Within PBE, the type-B CoSi2/Si interface at a doping concentration of 2.5 × 10²⁰ cm⁻³ is found to have an interface separation work (W_sep) of 2.79 J m-2, a penetration of EF into the bands of the slab of 0.00 eV and a log₁₀ ρc (p-type) of -8.89 Ω cm².
the TiC electrode on a dielectric bilayer of 1.9 nm HfO2 and 0.7 nm SiO2 with 1 titanium, 3 nitrogen and 4 aluminum atoms in the capping, oxygen and contact planes respectively was studied in PBEsol rigid separation, where its interface separation work (W_sep) equals 6.02 J m-2.
TiN on 1.9 nm HfO2 and 0.7 nm SiO2, oxygen plane with 3 N, contact plane with 2 Al and 2 Ga, second plane with 1 O was studied in PBEsol, where its interface separation work (W_sep) equals 5.79 J m-2.
Within LDA, Zr3Si5/Si (2/3 Ga in plane 1, doping 2.5 × 10²⁰ cm⁻³) is found to have an interface separation work (W_sep) of 2.95 J m-2, a penetration of EF into the bands of the slab of 0.00 eV, a log10 specific contact resistivity, n-type of -9.16 Ω cm² and a log₁₀ ρc (p-type) of -8.78 Ω cm².
NbC/HfO2 (2.8 nm)/SiO2 (0.6 nm) was studied in PBEsol, where its interface separation work (W_sep) equals 2.68 J m-2.
Within PBE, Cu Σ5(210) with Y is found to have an interface separation work (W_sep) of 2.45 J m-2, a solute segregation energy ΔE_seg of -1.58 eV per solute, a segregation energy of the least strongly bound solute atom of -1.58 eV and a GB expansion of 1.13 angstrom.
Within PBE, the ruthenium Σ7(21-30) grain boundary co-doped with boron and hafnium is found to have an interface separation work (W_sep) of 4.93 J m-2, a solute segregation energy ΔE_seg of -1.85 eV per solute and a solute embrittlement potency (EP) of 0.034 eV per solute.
Within PBE, MOS stack (gate TaC, dielectric 2.5 nm HfO2, IL 0.5 nm SiO2) with 1 Mo and 3 Ru at the contact plane and 3 N at the O plane is found to have an interface separation work (W_sep) of 4.91 J m-2.
Within PBEsol rigid separation, the MoC/2.5 nm HfO2/0.7 nm SiO2 gate stack with a capping plane containing 2 Al is found to have an interface separation work (W_sep) of 5.47 J m-2.